Computed values

According to r2SCAN+rVV10, a surface Si atom (bonded to 4 O, and to N of the adsorbate; 1.5 Å below the adsorbate-free surface's top heavy atom) beside intact adsorbed NH3 on amorphous SiO2 after drying, with 1.4 free OH/nm² and exposed, strained Si centers (coverage = 0.69/nm2) (remark: one small patch, and a learned potential made the glass; the surface is metastable, as it has a lower form) has a shortest Si–O bond length of 1.69 Å, a maximum Si–O bond length of 1.75 Å and a substrate–adsorbate bond distance d(Si–N) of 1.90 Å.